DFT results

At the r2SCAN+rVV10 level, La<sub>4</sub>AuO<sub>4</sub>I<sub>3</sub> (space group Amm2) shows a layer thickness d (between outermost atomic centres) of 6.25 angstrom, a centre-to-centre layer separation in the crystal of 8.42 angstrom and a closest interlayer contact distance of 3.80 angstrom.
According to r2SCAN+rVV10, BaLaIr (space group P-3m1) has a layer thickness d (between outermost atomic centres) of 7.85 angstrom, a single-layer strain on separation from the parent crystal of 0.3 %, a centre-to-centre layer separation in the crystal of 12.49 angstrom and a closest interlayer contact distance of 4.59 angstrom.
At the r2SCAN+rVV10 level, Ca[B(OH)4]2 (space group P-1) shows a layer thickness d (between outermost atomic centres) of 5.71 angstrom, a centre-to-centre layer separation in the crystal of 6.07 angstrom and a closest interlayer contact distance of 1.71 angstrom.
At the r2SCAN+rVV10 level, CuHP2O6 (space group C2/c) shows a layer thickness d (between outermost atomic centres) of 4.05 angstrom, a centre-to-centre layer separation in the crystal of 4.96 angstrom and a closest interlayer contact distance of 2.74 angstrom.
According to r2SCAN+rVV10, Ba2RhIr (space group R3m) has a layer thickness d (between outermost atomic centres) of 4.00 angstrom, a single-layer strain on separation from the parent crystal of 0.9 %, a centre-to-centre layer separation in the crystal of 8.53 angstrom and a closest interlayer contact distance of 5.03 angstrom.
At the r2SCAN+rVV10 level, C<sub>14</sub>H<sub>14</sub>CoN<sub>2</sub>O<sub>8</sub> (space group P-1) shows a layer thickness d (between outermost atomic centres) of 5.05 angstrom, a centre-to-centre layer separation in the crystal of 5.03 angstrom and a closest interlayer contact distance of 1.72 angstrom.
At the r2SCAN+rVV10 level, PdP2S6 (space group C2) shows a layer thickness d (between outermost atomic centres) of 3.17 angstrom, a single-layer strain on separation from the parent crystal of 0.0 %, a centre-to-centre layer separation in the crystal of 6.45 angstrom and a closest interlayer contact distance of 3.77 angstrom.
At the r2SCAN+rVV10 level, Ge<sub>3</sub>As<sub>2</sub>Se<sub>6</sub> (space group R-3m) shows a layer thickness d (between outermost atomic centres) of 16.16 angstrom, a single-layer strain on separation from the parent crystal of -0.2 %, a centre-to-centre layer separation in the crystal of 19.03 angstrom and a closest interlayer contact distance of 3.65 angstrom.
At the r2SCAN+rVV10 level, NbHSeS (space group R3m) shows a layer thickness d (between outermost atomic centres) of 3.38 angstrom, a single-layer strain on separation from the parent crystal of 0.0 %, a centre-to-centre layer separation in the crystal of 6.50 angstrom and a closest interlayer contact distance of 3.68 angstrom.
At the r2SCAN+rVV10 level, TaIrS<sub>4</sub> (space group Pmn2<sub>1</sub>) shows a layer thickness d (between outermost atomic centres) of 3.29 angstrom, a single-layer strain on separation from the parent crystal of 0.0 %, a centre-to-centre layer separation in the crystal of 5.93 angstrom and a closest interlayer contact distance of 3.51 angstrom.
According to r2SCAN+rVV10, BaSrIrSi (space group R3m) has a layer thickness d (between outermost atomic centres) of 4.19 angstrom, a single-layer strain on separation from the parent crystal of 1.4 %, a centre-to-centre layer separation in the crystal of 8.68 angstrom and a closest interlayer contact distance of 4.90 angstrom.
According to r2SCAN+rVV10, BaSr<sub>2</sub>Pd (space group Cmcm) has a layer thickness d (between outermost atomic centres) of 4.60 angstrom, a centre-to-centre layer separation in the crystal of 7.16 angstrom and a closest interlayer contact distance of 4.43 angstrom.